Calculated properties

amorphous Si3N4 with 4.3 NH2 and 4.3 NH per nm², reaction [C5H7O2]* + HfCl4 → Cl* + [C5H7O2]HfCl3 at a full inhibitor layer of acetylacetone (enol) (bound by Hacac + NH2* → C5H7O2* + NH3; 3.4 per nm²), less one molecule per cell,, 1.16 nm² cell | r2SCAN+rVV10 (remark: not checked against measurements; its edge-sharing tetrahedra may be unusually reactive; one patch of a glass that a learned potential made; the slab has a lower form) | reaction energy from the separated reactants to the adsorbed products: -0.42 eV